{"compound": "SrLaCuGa", "space_group": "F4̄3m", "method": "rVV10", "ΔEf [eV atom⁻¹]": -0.29}
{"compound": "VAu₃", "space_group": "P4/nmm", "method": "MS0", "remark": "doubtful: it relaxed to a cell whose proportions differ from the given one's by over 8%", "near-Fermi-level density of states (DOS, window half-width ≈ 0.2 eV) [states/eV per atom]": 0.817}
{"compound": "HfNbTa2Ge2", "space_group": "Cmcm", "method": "optB88-vdW", "near-Fermi-level density of states (DOS, window half-width ≈ 0.4 eV) [states/eV per atom]": 0.485}
{"compound": "Cs₃LuBrCl₅", "space_group": "P1", "method": "HSE06", "average electron effective mass [m_0]": 0.43}